Simulation summary

Task: estimate the DFT (PBEsol) result for a 3-atom Pt cluster on TiN(111), with a full layer of O in the places of the next N (lowest form found, unreacted with the surface) (remark: the same calculation in r2SCAN+rVV10 missed its lab check; a much lower form may have been missed; rests on an intact structure that is metastable against reacting with the surface; the program warned about an electronic state; an idealized termination).
Answer: cluster binding energy per atom with respect to atoms in vacuum (> 0 if bound) 3.65 eV

Q: What does PBEsol on r2SCAN geometries give for an extra Pb atom in amorphous SiO2 (Fermi level at mid-gap) (remark: not checked against measurements; a learned potential made the glass)?
A: The most stable charge state is 1 e.

Task: estimate the DFT-LDA result for monoclinic (P21/c) ZrO2 with Y on 6.25% of the cation sites and compensating vacancies on 1.56% of the O sites (clamped to the polar phase's (001) plane at -1% biaxial strain, in its own lowest orientation, one quasi-random Zr30Y2O63 cell) (remark: not checked against measurements).
Answer: shortest edge length of the pseudo-cubic unit cell 4.981 Å, bpc (apc ≤ bpc ≤ cpc) 5.168 Å and longest cell edge in the pseudocubic setting 5.309 Å

Q: What does harmonic transition-state theory on RPBE//rev-vdW-DF2 give for the reaction SiN* → N* + Si* on Si-terminated CoSi2(111) (remark: the surface itself rearranges)?
A: The log10 k_fwd (s⁻¹) at 200 °C is 1.9, the log10 k_fwd (s⁻¹) at 300 °C is 3.8, the log10 k_fwd (s⁻¹) at 400 °C is 5.1 and the 300 °C reverse rate constant per site at unit coverages, log10(k/s⁻¹) is 11.2.

Q: What does optB88-vdW//rev-vdW-DF2 give for BH3(ads) on Mo(110) (remark: the same calculation in rev-vdW-DF2 missed its lab check)?
A: The chemisorption or physisorption energy (negative if bound) is -2.81 eV.

Task: estimate the HSE06 hybrid DFT result for As incorporated on the Zn sublattice (As(Zn)) in B4 ZnO (charge +2, spin 1/2, about C3v symmetry, nucleus: Zn with 4 O at 1.96 to 2.03 Å, 5.13 Å from the atom with the most spin) (remark: this charge is never the stable one).
Answer: eQV_zz/h (⁶⁷Zn) 10.5 MHz, η_EFG 0.00, spin-up minus spin-down electron count in the atom's Voronoi cell 0.002 electrons, s-orbital spin population in the atom's PAW sphere 0.001 electrons and Np↑ − Np↓ in the atom's PAW sphere 0.001 electrons

Q: What does DFT-LDA give for w-Al0.67Sc0.33N:La with La at 8.33% of cation sites (ε = +3% (biaxial), (0001) film, Al28Sc16La4N48 SQS supercell, collective wurtzite-to-wurtzite inversion via the layered-hexagonal geometry) (remark: not checked against measurements)?
A: The switching barrier Eb is 111.5 meV per formula unit, the E_reversed − E_initial (dopants fixed in place) is 13.0 meV per formula unit and the spontaneous polarization Ps (half the switched charge along c) is 81.0 μC cm⁻².

Q: What does r2SCAN+rVV10 give for an O atom (bonded to C, and to Al of the surface; accepting an H bond from O) of intact adsorbed acetylacetone (enol) on bare RuAl(110) (coverage 1.00 per nm²)?
A: The internuclear distance of the oxygen-carbon bond is 1.39 Å, the O–Al(surf) bond length is 1.86 Å, the H···A hydrogen-bond length (accepted from O) is 1.62 Å and the height above the topmost non-hydrogen atom of the adsorbate-free surface is 1.9 Å.

Q: What does r2SCAN+rVV10 give for ZrO2 in the tetragonal P42/nmc structure with Ga replacing 6.25% of the cations, charge-balanced by vacancies on 1.56% of the O sites (+1% biaxial strain relative to the polar phase's (111) plane, lowest-energy orientation for this phase, one Zr30Ga2O63 SQS cell) (remark: this method missed its lab check)?
A: The mean static k value at fixed strain is 50.2, the static εzz at fixed strain, z along the film normal and the fourfold axis at about 55° to z is 35.9, the ε_min^S (static, smallest principal value) is 19.1, the intermediate principal static κ at fixed strain is 47.6 and the highest principal component of the static clamped-strain permittivity is 83.7.

Task: estimate the rev-vdW-DF2 result for the band of the rock of NH2 bonded to Si (one mode per cell) at the reacting site before the step N-H* + SiMe3(NMe2) → N-SiMe3* + HNMe2 on α-cristobalite SiO2(101) surface with 4.9 NH2/nm² (slab model with a cell area of 1.6 nm²) (remark: such values missed their lab check in r2SCAN+rVV10; one of several forms of this termination).
Answer: ν̃_harm 907 cm^-1

Q: What does r2SCAN on r2SCAN+rVV10 geometries give for a C atom (in C4H9S; bonded to 2 H and 2 C; one of 2 alike) of reacted BuSH (split into C4H9S (on Co) and H (on Co)) on bare Co(0001) (coverage 1.19 per nm²) (remark: other products may be lower; the hole is probably overscreened in this small cell)?
A: The q_Bader(C) with the core hole (hole charge included) is -1.09 e and the adsorbate Bader electron gain in the core-hole state (overstates charge transfer) is 0.41.

Task: estimate the scalar-relativistic r2SCAN result for an isolated neutral N–Y atom pair (lowest of the calculated electronic states).
Answer: energy of the second-lowest electron configuration found relative to the lowest at r = 0.8 Å 0.13 eV, energy of the second-lowest electron configuration found relative to the lowest at r = 0.9 Å 0.54 eV, energy of the second-lowest electron configuration found relative to the lowest at r = 1 Å 0.71 eV, energy of the second-lowest electron configuration found relative to the lowest at r = 1.1 Å 0.97 eV and energy of the second-lowest electron configuration found relative to the lowest at r = 1.5 Å 0.92 eV

Task: estimate the r2SCAN on HSE06 geometries result for F incorporated on the C sublattice (F(C)) in 4H-SiC (4H polytype, charge +2, spin 1/2, on the quasi-cubic site of C, about Cs symmetry, nucleus: Si with 4 C at 1.87 to 1.89 Å, 3.08 Å from the atom with the most spin) (remark: this charge is never the stable one).
Answer: spin-up minus spin-down electron count in the atom's Voronoi cell 0.009 electrons

Task: estimate the ωB97M-V/SMD//B3LYP-D4 with no outer waters result for the complexation equilibrium [Ni(H2O)6]²⁺ + C2O4²⁻ ⇌ [Ni(C2O4)(H2O)4] + 2 H2O in water (ligand, in any protonation state: oxalate) (remark: this method missed its lab check; the method's mean absolute error on like measurements is 8.1 log units).
Answer: log10 of the complex formation constant at 25 °C 15.4 and ΔrG⦵(25 °C) -87.6 kJ/mol

Task: estimate the scalar-relativistic CCSD(T) result for an isolated neutral Co–Cs atom pair (lowest-energy electronic solution found, vs. two non-interacting atoms) (remark: not checked against measurements).
Answer: V(r = 1.6 Å) 9.702 eV, V(r = 2.2 Å) 0.475 eV and V(r = 2.4 Å) -0.132 eV

Task: estimate the r2SCAN+rVV10 result for m-ZrO2(-111), initially bare, θ(HCl) = 0.8 nm⁻² (in-plane supercell area: 1.33 nm2).
Answer: number of cleaved back bonds in the supercell 0.0

Q: What does r2SCAN+rVV10 give for H-covered Si(100) at 5.1 H atoms/nm², starting from the clean p(2×2) buckled-dimer surface (in-plane supercell area: 1.18 nm2) (remark: from a provisional projection)?
A: The bond-averaged H-Si ICOHP for added H atoms with Si coordination number 1 is -6.10 eV and the mean BO(H–Si) by ICOBI, added H bonded to 1 Si is 0.94.

Task: estimate the HSE06 on r2SCAN geometries result for an O atom (bonded to 2 In and 1 Ga at 1.85 to 2.17 Å) in a-InGaZnO (In:Ga:Zn = 2:2:1) (quenched structure 7, no defects) (remark: such values missed their lab check; a learned potential made the glass).
Answer: oxygen-17 quadrupolar coupling C_Q 4.53 MHz

Task: estimate the PBEsol (partly with r2SCAN force constants) + T-matrix and Boltzmann transport result for Mn incorporated on the Ga sublattice (Mn(Ga)) in cubic GaAs (charge state -1, 5 unpaired electrons, free-carrier scattering neglected, defect concentration 1 × 10²⁰ cm⁻³) (remark: the same calculation in r2SCAN missed its lab check on dopants that give free carriers; the defect's scattering is probably a little low; leaves out scattering by the defect's spin or reorientation).
Answer: drop in κ_lat at T = 300 K 29 % and Δ(1/κ) at 300 K 11 m K/kW

Q: What does r2SCAN+rVV10 on rescaled rev-vdW-DF2 geometries give for the Sb_Ni substitutional defect 0.7 Å beneath the Ni-terminated (100) surface of δ-Ni2Si (b < a < c setting, Sb relaxes off-site) (remark: the same calculation in rev-vdW-DF2 missed its lab check on pure metals; the clean slab may be magnetic)?
A: The formation energy of substitutional Sb on the Ni site relative to SbH3(g) − 3/2 H2(g) and ferromagnetic Ni(s) is -1.54 eV.

Task: estimate the DD-PBE0 result for a hole-induced peroxide defect (self-trapped holes, net charge +2) in amorphous In-Ga-Zn oxide of atomic ratio In:Ga:Zn = 1:3:2 (remark: a learned potential made the glass; not checked against measurements, and a related check on crystals missed).
Answer: std. dev. of the (+2/0) CTL over VBM sites 0.17 eV and site-to-site spread (1σ) in the +2/0 transition level above Ev for sites at the top of the valence band 0.17 eV

Q: What does harmonic transition-state theory on optB88-vdW//rev-vdW-DF2 give for the reaction cyclo[CCHCHCHCH]* → CHCHCHCCH* on Cu(111) (remark: the same calculation in rev-vdW-DF2 missed its lab check on barriers)?
A: The log10 k_fwd (s⁻¹) at 200 °C is -5.7, the log10 k_fwd (s⁻¹) at 300 °C is -2.4, the log10 k_fwd (s⁻¹) at 400 °C is -0.1 and the lg(k_rev/s⁻¹) at 300 °C is 3.8.

Q: What does rev-vdW-DF2 with HSE06 band edges give for Sb incorporated on the S sublattice (Sb(S)) in 3R-MoS2 (at the 3a Wyckoff position, CN = 3 (Mo), d_avg = 2.40 Å, Δμi = 0 for all exchanged species, referenced to the pure elements) (remark: not converged with the cell's size; not checked against measurements)?
A: The formation energy ΔEf with the Fermi level at the center of the bandgap is 1.90 eV and the equilibrium charge state for a mid-gap Fermi level is -1 e.

Task: estimate the CCSD(T)//ωB97X-D3(BJ) result for the gas-phase dissociative ionization e⁻ + SiCpCl → SiCp⁺ + Cl + 2 e⁻ (remark: not checked against measurements).
Answer: thermodynamic threshold energy at 0 K 9.43 eV